Calculated properties

When the (111) surface of CuNi3 (Pm-3m) (4.0 Å film) is calculated with DFT (r2SCAN) (remark: doubtful), the magnetic moment is 0.6 Bohr magnetons per atom.